{"formula": "NaCa2Nb3N6", "sg": "C2/m", "xc": "r²SCAN", "density [g/cm³]": 5.38, "energy above competing phases [meV/atom]": 13, "states at Fermi level [per eV per atom]": 0.33}
{"formula": "SnPt2O6", "sg": "P21/c, No. 14", "xc": "HSE", "computed least direct gap [eV]": 2.15, "density [g/cm³]": 10.06, "energy above competing phases [meV/atom]": 6}
{"formula": "GeF3", "sg": "Pm-3m, No. 221", "xc": "r²SCAN", "energy of formation [eV/atom]": -2.20}
{"formula": "Ba10Ge7O3", "sg": "P-6m2, No. 187", "xc": "r²SCAN", "width of the hyperbolic range of photon energy [eV]": 0.00, "chroma C*": 4, "lightness L*": 64, "redness a*": -3, "yellowness b*": -3, "least plasma energy over polarisations [eV]": 0.51}
{"formula": "AgTe2", "sg": "P-3m1, No. 164", "xc": "r2SCAN+D4, from the Fermi surface", "mean plasma frequency [eV]": 6.93}
{"formula": "Ti7Na6O14", "sg": "R-3, No. 148", "case": "(0001) slab", "xc": "r²SCAN", "surface energy [J/m2]": 0.81}
{"formula": "Be4B6O12S", "sg": "R3c, No. 161", "xc": "r²SCAN", "density [g/cm³]": 2.98, "energy above competing phases [meV/atom]": 106, "cohesive energy [eV/atom]": 6.40}
{"formula": "Ga3CuZr2", "sg": "Cm, No. 8", "case": "(20-1) slab", "xc": "r²SCAN", "surface energy [J/m2]": 1.64}
{"formula": "wurtzite cadmium oxide", "xc": "r2SCAN, an upper bound", "depth of the polar well [meV per atom]": -29.6, "barrier to reversing the polarisation [meV per atom]": 34.2}
{"formula": "TlRb3O3", "sg": "C2/m, No. 12", "xc": "r²SCAN", "volume [Å³/atom]": 22.8}
{"formula": "AuAg3Sb4Te4", "sg": "Pc, No. 7", "case": "temperature: 600, bands: hse06, carriers: holes, doping: 19", "xc": "r2SCAN's bands fitted to HSE06's (with spin-orbit coupling)", "band gap of the bands used, in HSE06 with spin-orbit coupling [eV]": 0.49}
{"formula": "Ta2YbO6", "sg": "Pnma, No. 62", "case": "temperature: 300, mass of: Yb, mass: 87.6", "xc": "Boltzmann equation in r2SCAN, with Yb's mass set to 87.6", "mean lattice thermal conductivity at 300 K by the Boltzmann equation in r2SCAN, with one element's mass changed [W/(m K)]": 6.40, "lattice thermal conductivity in its best direction at 300 K by the Boltzmann equation in r2SCAN, with one element's mass changed [W/(m K)]": 9.41, "lattice thermal conductivity in its worst direction at 300 K by the Boltzmann equation in r2SCAN, with one element's mass changed [W/(m K)]": 4.87, "ratio of the best direction's lattice thermal conductivity to the worst's at 300 K by the Boltzmann equation in r2SCAN, with one element's mass changed": 1.93, "mean lattice thermal conductivity with one isotope of each element at 300 K by the Boltzmann equation in r2SCAN, with one element's mass changed [W/(m K)]": 6.41, "mean width of the phonons, as a share of their frequency, at 300 K by the Boltzmann equation in r2SCAN, with one element's mass changed [%]": 1.73}
{"formula": "ordered Hf0.5Ti0.5N", "sg": "P4/mmm, No. 123", "xc": "r²SCAN", "phonon-limited resistivity at 300 K along the best direction in r2SCAN [μΩ cm]": 20.17, "ratio of the highest to the lowest resistivity by direction in r2SCAN": 1.24, "phonon-limited resistivity at 77 K by Ziman's formula in r2SCAN [μΩ cm]": 3.03, "rise of the phonon-limited resistivity with temperature at 300 K in r2SCAN [% per K]": 0.392, "Drude lifetime of the electrons at 300 K in r2SCAN [fs]": 3.4, "plasma energy in r2SCAN [eV]": 7.89}
{"formula": "ordered PtSe0.25S0.75", "sg": "P-42m, No. 111", "xc": "r²SCAN", "energy of formation [eV/atom]": -0.49}
{"formula": "Co3Pt", "sg": "Pmmn", "xc": "phonons alone in PBEsol, with the spins held in order, at 300 K", "phonon-limited resistivity at 300 K [μΩ cm]": 3.92, "phonon-limited mean free path of electrons at 300 K [nm]": 42.6}
{"formula": "Tl2GaTi(AsO4)3", "sg": "P213", "xc": "HSE", "computed least direct gap [eV]": 4.25}
{"formula": "ZnSeS", "sg": "P213, No. 198", "xc": "r²SCAN", "net moment [μB/atom]": 0.00}
{"formula": "Pt4SrAs6", "sg": "C2/c, No. 15", "xc": "r2SCAN's bands fitted to HSE06's (with spin-orbit coupling)", "band gap of the bands used, in HSE06 with spin-orbit coupling [eV]": 0.50}
{"formula": "CuLaO3", "sg": "C2/m, No. 12", "xc": "r2SCAN+U", "computed band gap [eV]": 0.00}
{"formula": "ReHf2H", "sg": "Immm, No. 71", "case": "(112) slab", "xc": "r2SCAN+rVV10", "surface energy [J/m2]": 1.61}
{"formula": "ordered RuGa0.5Al0.5", "sg": "Fm-3m, No. 225", "xc": "r2SCAN+rVV10", "bulk modulus [GPa]": 231}
{"formula": "(Se6)(Te3Se3)", "sg": "R3", "case": "(0001) surface", "xc": "r2SCAN+rVV10", "surface energy [J/m2]": 0.21}
{"formula": "ZnGaGeN3", "sg": "C2221", "case": "temperature: 300, carriers: electrons, doping: 19", "xc": "r²SCAN", "longitudinal modulus, as AMSET was given it [GPa]": 334}
{"formula": "rutile titanium dioxide", "experiment": "bulk modulus 203 GPa (rutile, isothermal, pressure derivative assumed 4, static compression)", "xc": "r²SCAN", "bulk modulus [GPa]": 235}